DFT results

Task: estimate the DFT (r2SCAN) result for silicon monoarsenide (SiAs) in R3m, rhombohedral (carriers: electrons, per-atom: 0.05).
Answer: superconducting temperature with 0.05 electrons per atom in r2SCAN 1.9 K, superconducting temperature by anisotropic theory with 0.05 electrons per atom in r2SCAN 2.0 K, electron-phonon coupling λ with 0.05 electrons per atom in r2SCAN 0.48 and logarithmic mean energy of the phonons that couple with 0.05 electrons per atom in r2SCAN 20.0 meV

Q: What does DFT (r2SCAN) give for As2Te2Se in R-3m (carriers: electrons, per-atom: 0.05)?
A: The superconducting temperature with 0.05 electrons per atom in r2SCAN is 15.1 K, the superconducting temperature by anisotropic theory with 0.05 electrons per atom in r2SCAN is 15.4 K, the electron-phonon coupling λ with 0.05 electrons per atom in r2SCAN is 2.11 and the logarithmic mean energy of the phonons that couple with 0.05 electrons per atom in r2SCAN is 7.0 meV.